Calculations on YAlO₃ (R32, #155) with PBE yield a computed direct gap Eg,dir of 4.376 eV.

With PBEsol, we obtain for ordered Cd₀.₅Mg₀.₅S₀.₅Te₀.₅ (R3m, #160) a computed direct gap Eg,dir of 0.660 eV.

With HSE06@PBE, we obtain for Pb2SnO4 (P42/mbc) a computed direct gap Eg,dir of 3.188 eV.

With HSE06@PBE, we obtain for ordered Cd₀.₂₅Mg₀.₂₅Zn₀.₅Se₀.₅Te₀.₅ (Cmm2, #35) a computed direct gap Eg,dir of 1.722 eV.

Calculations on SnPtS4 (C2/m) (on the lattice of SnPtSe4) with PBE+D3(BJ) yield a computed direct gap Eg,dir of 1.083 eV.

With PBEsol, we obtain for ordered Sc₀.₂₅In₀.₂₅Al₀.₅N (P3m1, #156) (biaxial ε∥ = -2%, (101̄0) plane) a computed direct gap Eg,dir of 1.550 eV.

With PBEsol, we obtain for BaAl₂ZrO₆ (P4/mmm, #123) a computed direct gap Eg,dir of 2.130 eV.

With PBE0@PBE, we obtain for Sn₂BiTaO₆ (Pmm2, #25) a computed direct gap Eg,dir of 3.295 eV.

Calculations on AlTaO₄ (Cmmm, #65) (+1.8% [100]/[001] shear strain) with GLLB-SC yield a computed direct gap Eg,dir of 4.114 eV.

With GLLB-SC, we obtain for CaCu2O2 (I41/amd) (at 20 GPa) a computed direct gap Eg,dir of 2.938 eV.

Calculations on ordered Ba₀.₅Sr₀.₅Zr₀.₅Hf₀.₅O₃ (Pmmm, #47) with PBE0@PBE yield a computed direct gap Eg,dir of 6.041 eV.

Calculations on Ca₄AsI₅ (I4/mmm, #139) with PBE+D3(BJ) yield a computed direct gap Eg,dir of 1.914 eV.

Calculations on CdAlGaS₄ (I4̄, #82) (biaxial ε∥ = -2%, (110) plane) with HSEsol yield a computed direct gap Eg,dir of 3.393 eV.

With PBE0, we obtain for TiSi₂O₆ (C222, #21) (lattice fixed to that of SnSi₂O₆) a computed direct gap Eg,dir of 6.656 eV.

With PBE, we obtain for cubic PbF₂ a computed direct gap Eg,dir of 4.573 eV. As measured, it has a band gap of 5.0 eV (CaF2 type, approximate).

Calculations on HfSi3C4 (P3m1) (on the lattice of TiSi3C4) with GFN1-xTB (tight binding) yield a computed direct gap Eg,dir of 1.479 eV.

Calculations on Pb2ZrTiO6 (P4mm) with HSE06 yield a computed direct gap Eg,dir of 3.820 eV.

With PBE0@PBE, we obtain for HfO2 (P42/nmc) (+3% biaxial strain in the (001) plane, other dimensions held) a computed direct gap Eg,dir of 6.890 eV. Experimentally, unstrained HfO2 (phase not stated) has a smallest direct gap of 5.9 eV.

With HSE06@PBE, we obtain for ordered GeS₀.₅Se₁.₅ (C2, #5) a computed direct gap Eg,dir of 2.703 eV.

With HSE06, we obtain for BaCaAsI (Pmm2, #25) a computed direct gap Eg,dir of 1.665 eV.

With r²SCAN0, we obtain for Mg₂HgSTe₂ (P3m1, #156) a computed direct gap Eg,dir of 2.373 eV.

Calculations on RbAlHf₂S₅O (Amm2, #38) with PBE yield a computed direct gap Eg,dir of 1.335 eV.

Calculations on PbSnTi₂O₆ (P4/mmm, #123) (lattice fixed to that of PbSnZr₂O₆) with optB88-vdW yield a computed direct gap Eg,dir of 1.504 eV.

With HSE06@PBE, we obtain for Ba₂SrSn₃O₉ (P4/mmm, #123) (biaxial ε∥ = +1.5%, (001) plane) a computed direct gap Eg,dir of 3.060 eV.